Calculated properties

HISS gives a neutral Pd vacancy (site 3 of 5) in CrPd14Te in P4/mmm (32-atom cell) a highest spin moment of any atom of 3.781 μ_B.

HSE predicts that tetragonal Sr3CaS4 in P4/mmm, #123 has a calculated minimum direct energy gap of 3.437 eV.

DFT-LDA gives a Ge-on-Bi substitution in beta-KP2BiSe6 (1 out of 4) a total spin moment per cell of 1 μ_B and a highest spin moment of any atom of 0.288 μ_B.

r²SCAN gives TaRu3 in P63/mmc a cell length a of 5.556 Å and a cell length c of 4.348 Å.

r²SCAN gives a (010)-oriented surface of orthorhombic Sc2Pd2Ge3 in Cmcm, #63 (8.8 Å thick film) a mean distance to the closest neighbouring atom of 2.579 Å, a distance between the top and bottom atomic planes of the slab of 6.853 Å and a shortest interatomic distance of 2.447 Å.

r2SCAN+D3(BJ) predicts that HfPt4S4Se6 in Cm has a hole effective mass (harmonic mean over directions) of 0.748 m0.

r²SCAN gives a (010) thin film of Ca6Pt5Ag (thickness ≈ 7 Å, indexed as {110} in the underlying cubic cell, Mg substituted for the outermost Ca) (remark: doubtful) an E_vac − E_F of 4.28 eV.

GGA-PBEsol gives CoPt2Ni4 in C2/m a density of states within about 0.2 eV of the Fermi energy of 1.408 states/eV per atom, a near-E_F spin polarization of -70.25 % and a highest spin moment of any atom of 1.849 μ_B.

MN12-SX predicts that RaBiO2I in Cmcm has a calculated largest gap near E_F of 3.930 eV and a calculated energy separation between the highest filled and lowest empty states of 3.930 eV.

vdW-DF3-opt1 predicts that trigonal Pt9LiAg2 in P-3m1, #164 has a density of states within about 0.4 eV of the Fermi energy of 0.794 states/eV per atom and a formation energy referenced to the Pm-3m phases of Pt3Ag and Pt3Li of 13.03 meV atom⁻¹.

PBEsol+D3(BJ) gives a (010)-oriented surface of monoclinic Cs2PbSbH in P2_1/m, #11 (9.3 Å thick film) an ionization potential (IP) of 2.23 eV.

r²SCAN gives a neutral missing C atom (site 1 of 3) in tetragonal Ti3V3C5N in P4/mmm, #123 (48-atom supercell) (remark: doubtful) an average nearest-neighbor outward relaxation at the defect site of 0.087 Å and a displacement d_max of the most displaced host atom of 0.152 Å.